Computed values

Ni₃MgO₄ [Pm3̄m], neutral oxygen vacancy (V_O) | r²SCAN+U | net magnetic moment of the vacancy supercell relative to the pristine supercell 0.00 μB
SnAg₂BaS₄ [I222], gap: HSE06, wavelength: 589, thickness: 500 | r²SCAN with independent particles and HSE06's gap, where absorption reaches 1 per μm (remark: by direct transitions alone, 1.40 eV above the indirect gap) | photon energy at α = 1 × 10⁴ cm⁻¹ 2.80 eV
BaSiN2 [Cmce], B on Si's site | r²SCAN, against HSE06's band edges | position of the defect's donor level below E_CBM 3.61 eV | trap depth of the deepest defect level, relative to the nearest band edge 0.85 eV | dopant acceptor ionization energy E_A − E_V 0.85 eV
MnCu₇La₈O₂₄ [Pm3̄m] | r²SCAN+U | calculated bandgap 0.00 eV
(1 1 0) Ir₆Ca₄O₁₉ surface [I23] | r²SCAN | surface formation energy 1.10 J/m^2
CaLiN [Pnma] | HSE06 | calculated min. direct gap 2.40 eV
AgCd2GaSe2S2 [Fmm2], neutral Cd vacancy | r²SCAN+rVV10 (remark: unsure) | net magnetic moment of the vacancy supercell relative to the pristine supercell 0.00 μB
Ni3Cu [I4/mmm] | r²SCAN | atomic volume 10.7 Å^3/atom
Ba7Sr8CuO16 [C2/m] | r²SCAN0 | calculated bandgap 4.67 eV
Hf₁₂Sc₄N₁₅F [Im3̄m], spin-restricted | r²SCAN | E_form -1.96 eV atom⁻¹
HgAg₂SiSe₄ [I4̄2m] | HSE06+D3 | E_form -0.31 eV atom⁻¹
MgAl2S4 [R-3m] | rev-vdW-DF2 | mass per unit volume 2.37 g/cm3 | energy above the convex hull of competing phases 42 meV atom⁻¹
TaHf₃N₂ [Cmcm] | r²SCAN | mass per unit volume 13.93 g/cm3 | energy above the convex hull of competing phases 106 meV atom⁻¹ | energy of cohesion 7.38 eV atom⁻¹ | D(E_F) 0.34 per eV per atom
Zr₇MnBa₁₆O₃₂ [P4/mmm] | r²SCAN0 (remark: the magnetic order is undecided) | net magnetic moment μ 0.05 μB per atom
ordered Ba₀.₇₅Ca₀.₂₅ZrO₃ [I4mm] | r²SCAN+rVV10 | E_form -3.63 eV atom⁻¹
CuLaSe₂ [P2₁/c] | r²SCAN+rVV10 | shear modulus G 35 GPa | Young's modulus 88 GPa
(1 0 1) ZrHf₄C₄ surface [C2/m] | r²SCAN | surface formation energy 2.07 J/m^2
Ra3Er2O5Br2 [I4/mmm] | r²SCAN | E_form -3.20 eV atom⁻¹
Mo₄₀B₂₄S [P422], spin-restricted | r²SCAN | mass per unit volume 8.97 g/cm3 | energy of cohesion 6.12 eV atom⁻¹ | D(E_F) 0.512 per eV per atom
zircon-type ScPO4 [I41/amd], interstitial Zn | r²SCAN, against HSE06's band edges | position of the defect's donor level below E_CBM 1.54 eV | acceptor energy level E_A measured from the top of the valence band 5.50 eV | trap depth of the deepest defect level, relative to the nearest band edge 1.54 eV
CuLaSb₂ [P4/nmm] | r²SCAN+rVV10 | bulk modulus 73 GPa
SnIn₂S [I4̄2d], interstitial hydrogen (Hᵢ) | the study of a defect (r²SCAN+rVV10, against HSE06's band edges) | defect formation energy at mid-gap under the most favorable growth conditions 1.05 eV
Bi3InSi6O18 [P3] | r²SCANh | E_form -2.45 eV atom⁻¹
In₄AsSe₃ [I4/mmm] | r²SCAN+rVV10 | shear modulus G 28 GPa | Young's modulus 73 GPa